{"formula": "RhVSb", "sg": "F4̄3m, #216", "xc": "r²SCAN", "ρ [g/cm^3]": 8.20, "energy relative to the most stable decomposition products [meV/atom]": 3, "cohesive energy (E_coh) [eV per atom]": 4.66, "electronic DOS g(EF) [per eV per atom]": 0.59}
{"formula": "AgOCN", "sg": "P2₁/m, #11", "observed": "density 4 g/cm³ (293 K)", "xc": "r²SCAN", "ρ [g/cm^3]": 4.19, "energy relative to the most stable decomposition products [meV/atom]": 231, "cohesive energy (E_coh) [eV per atom]": 4.81}
{"formula": "Zr₅Ca₂O₁₂", "sg": "P1̄, #2", "xc": "PBE", "ρ [g/cm^3]": 4.92, "energy relative to the most stable decomposition products [meV/atom]": 17, "cohesive energy (E_coh) [eV per atom]": 7.14}
{"formula": "Li₃Co₂P₃O₁₁", "sg": "P1, #1", "xc": "r2SCAN+U", "ρ [g/cm^3]": 3.02, "energy relative to the most stable decomposition products [meV/atom]": 29}
{"formula": "Hf₂LaN₃", "sg": "P3̄m1, #164", "case": "no spin", "xc": "r²SCAN", "ρ [g/cm^3]": 11.10, "cohesive energy (E_coh) [eV per atom]": 7.02, "electronic DOS g(EF) [per eV per atom]": 0.228}
{"formula": "La₈Se₇", "sg": "Fm3̄m, #225", "xc": "r²SCAN", "ρ [g/cm^3]": 6.13, "energy relative to the most stable decomposition products [meV/atom]": 31, "cohesive energy (E_coh) [eV per atom]": 5.35, "electronic DOS g(EF) [per eV per atom]": 0.73}
{"formula": "12R-NbMn₃Ba₄O₁₂", "xc": "r²SCAN", "ρ [g/cm^3]": 6.37}
{"formula": "V₂Ba₂Na₃Se₈", "sg": "P2, #3", "xc": "r²SCAN", "ρ [g/cm^3]": 4.23, "cohesive energy (E_coh) [eV per atom]": 3.83}